Calculated properties

Calculations on Y substituting for Pd in Pd2In3 in P-3m1 (16.7% Y) with r2SCAN+rVV10 yield a density of states within about 0.4 eV of the Fermi level of 0.374 states/eV per atom.
With HISS, we obtain for a neutral palladium vacancy in Pd12Mo in Im-3 (supercell size: 26 atoms) a density of states within about 0.4 eV of the Fermi level of 0.571 states/eV per atom.
Calculations on a neutral palladium vacancy in Cu9Pd2Pt in P4/mmm (supercell size: 48 atoms) with hybrid DFT (HSE06) yield a density of states within about 0.4 eV of the Fermi level of 0.243 states/eV per atom.
With DFT (r2SCAN), we obtain for Be substituting for Al (6-fold site) in Cu2Al3 in P-3m1 (1 in 18) a density of states within about 0.4 eV of the Fermi level of 0.232 states/eV per atom.
With HSEsol, we obtain for SrRu2IrGa4 in R-3m a density of states within about 0.4 eV of the Fermi level of 0.390 states/eV per atom.
With GAM, we obtain for Bi2Pd6Sr3Sb in P-3m1 a density of states within about 0.4 eV of the Fermi level of 0.339 states/eV per atom.
Calculations on HfCr3C2N2 in P-1 with mBEEF yield a density of states within about 0.4 eV of the Fermi level of 0.485 states/eV per atom.
Calculations on platinum on the nickel site (next to 8 Ni and 4 Si) in Ni6VSi in P4/mmm (8.33% Pt-doped) with DFT (r2SCAN) (remark: doubtful: the average over energy may be far from the value at the Fermi level itself, and can even change the other way) yield a density of states within about 0.4 eV of the Fermi level of 0.799 states/eV per atom.
With TM, we obtain for a neutral Sb interstitial in Zr3Ti3GaSb2 in P-62m (27-atom cell) a density of states within about 0.4 eV of the Fermi level of 0.702 states/eV per atom.
Calculations on XA-type CoFe2Si with r2SCAN-L yield a density of states within about 0.4 eV of the Fermi level of 0.442 states/eV per atom, a spin polarisation near the Fermi level of 33.59 % and a largest spin moment on one atom of 2.645 μB.
Calculations on Nb2Si3C5 in P3m1 with HSEsol yield a density of states within about 0.4 eV of the Fermi level of 0.270 states/eV per atom.
Calculations on NiAs-type SnPt in P63/mmc with r2SCAN+rVV10 yield a density of states within about 0.4 eV of the Fermi level of 0.345 states/eV per atom.
With DFT-PBEsol, we obtain for Hg5Mn2 in P4/mbm a density of states within about 0.4 eV of the Fermi level of 0.677 states/eV per atom, a spin polarisation near the Fermi level of -52.87 % and a largest spin moment on one atom of 3.797 μB. Experimentally, Hg5Mn2 (P4/mbm) has an ordered moment of 4.5 μB (tetragonal, for Mn, 4.2 K).
With hybrid DFT (HSE06), we obtain for a neutral Ru-on-Zr antisite in ZrNbRu2 in P4/mmm (32-atom cell) a density of states within about 0.4 eV of the Fermi level of 0.343 states/eV per atom.
Calculations on Ni10Ag2ZnSb3 in Pmm2 (far pair) with optB88-vdW yield a density of states within about 0.4 eV of the Fermi level of 0.723 states/eV per atom.
Calculations on a neutral molybdenum self-interstitial in MoVTa2C2 in P3m1 (supercell size: 24 atoms) with DFT-PBEsol yield a density of states within about 0.4 eV of the Fermi level of 0.462 states/eV per atom.
With r2SCAN+SOC, we obtain for tantalum on the niobium site in a sheet of Nb2HfSe6 (on 1 of 6 sublattice sites) (remark: doubtful: the cells may differ in a second way, such as a distortion that only some of them made, so their differences needn't come from the stated change) a density of states within about 0.4 eV of the Fermi level of 0.297 states/eV per atom.
With BEEF-vdW, we obtain for sodium on the calcium site in Ga4Ca in I4/mmm (on 1 of 9 sublattice sites) (remark: doubtful) a density of states within about 0.4 eV of the Fermi level of 0.259 states/eV per atom.
With hybrid DFT (HSE06), we obtain for a neutral rhodium-on-niobium antisite in Co2RhNb8Sb4 in I-42m (supercell size: 30 atoms) a density of states within about 0.4 eV of the Fermi level of 0.506 states/eV per atom.
With DFT (LDA), we obtain for copper on the platinum site (site 2 of 3) in AlZn3Pt4Sr2 in P-4m2 (12.5% Cu-doped) a density of states within about 0.4 eV of the Fermi level of 0.390 states/eV per atom.
With MS-PBEl, we obtain for LaNiN in P42/mmc a density of states within about 0.4 eV of the Fermi level of 0.435 states/eV per atom.
With DFT (r2SCAN), we obtain for a neutral oxygen interstitial in Sn3Cu2Au in P-3m1 (supercell size: 36 atoms) a density of states within about 0.4 eV of the Fermi level of 0.326 states/eV per atom.
Calculations on AlInNi2Pd2Ti2 in P-4m2 with HISS yield a density of states within about 0.4 eV of the Fermi level of 0.518 states/eV per atom.
With DFT (LDA), we obtain for tin on the carbon site in Si4CGe3 in P3m1 (on 1 of 4 sublattice sites) a density of states within about 0.4 eV of the Fermi level of 0.152 states/eV per atom.